Simulation summary

Formula	Method	DOS within ~0.2 eV of EF [states/eV per atom]	Mean magnitude of the group velocity on the Fermi surface [10⁵ m/s]
rock-salt ZrN	AM05	0.325	10.39